Simulation summary

Calculations on the wolframite-type MoNiO4 (001) surface [P2/c, monoclinic] (7.3 Å thin film) with GGA-PBEsol (remark: not the ground state) yield a surface formation energy of 1.21 J m⁻².
Calculations on the HfMoNiTi (110) surface [F-43m, cubic] (6.6 Å thin film) with r²SCAN yield a surface formation energy of 2.34 J m⁻².
With GGA-PBEsol, we obtain for the Cu2SSe3SiZn (010) surface [Cm, monoclinic] (7.7 Å thin film) a surface formation energy of 0.56 J m⁻².
Calculations on the LiLuTe2 (11-20) surface [R-3m, rhombohedral] (10.5 Å thin film) with HSE yield a surface formation energy of 0.63 J m⁻².
Calculations on the (11-20) surface of PdSe [R3m] (5.3 Å film) with r²SCAN yield a surface formation energy of 0.51 J m⁻².
With PBEsol+D3(BJ), we obtain for the Te (0001) surface [P3121, trigonal] (6.0 Å thin film) (remark: doubtful: it includes the strain energy of another functional's geometry) a surface formation energy of 0.47 J m⁻².
Calculations on the C2CoLa (010) surface [Amm2, orthorhombic] (11.3 Å thin film) with BEEF-vdW (remark: doubtful: it includes the strain energy of another functional's geometry) yield a surface formation energy of 1.67 J m⁻².
With GGA-PBEsol, we obtain for the (110) surface of Sr5N2Se2 [C2/m] (9.2 Å film) a surface formation energy of 0.58 J m⁻².
Calculations on the (110) surface of NbNiAl2 [P4/mmm] (6.0 Å film) with r²SCAN yield a surface formation energy of 1.98 J m⁻².
Calculations on the (100) surface of Zr2Ti4MoN7 [C2/m] (9.6 Å film) with HSE (remark: doubtful: it includes the strain energy of another functional's geometry) yield a surface formation energy of 2.13 J m⁻².
With SevenNet-l3i5 (machine-learned potential), we obtain for the Ca3Pd4Sn2 (010) surface [C2/m, monoclinic] (6.8 Å thin film) a surface formation energy of 0.71 J m⁻².
With LDA, we obtain for the GeNiV (010) surface [P21/m, monoclinic] (4.0 Å thin film) (remark: doubtful: it includes the strain energy of another functional's geometry) a surface formation energy of 2.25 J m⁻².
Calculations on the P2RhRuSr (100) surface [I-4m2, tetragonal] (5.9 Å thin film) with LDA (remark: doubtful: it includes the strain energy of another functional's geometry) yield a surface formation energy of 1.83 J m⁻².
Calculations on the (100) surface of HgZnSeTe [Pmn21] (6.4 Å film) with GGA-PBEsol yield a surface formation energy of 0.24 J m⁻².
Calculations on the InPdTiZr (110) surface [P4mm, tetragonal] (12.8 Å thin film) with PET-MAD-S 1.6 (machine-learned potential) yield a surface formation energy of 1.43 J m⁻².
With GGA-PBEsol, we obtain for the (10-10) surface of CdGa2HfO6 [P-3m1] (5.9 Å film) a surface formation energy of 0.61 J m⁻².